tetragonal rutile tin dioxide, In substitutional on Sn adjacent to an interstitial H atom, charge +1, spin 1/2, about C1 symmetry, nucleus: Sn with 6 O at 2.05 to 2.08 Å, 4.8 Å from the atom with the most spin | DFT-HSE06 (remark: the isotropic part lacks core polarization) | principal ¹¹⁹Sn hyperfine value (smallest in size): 13.7 MHz | principal ¹¹⁹Sn hyperfine value (middle in size): 16.3 MHz | principal ¹¹⁹Sn hyperfine value (largest in size): 16.4 MHz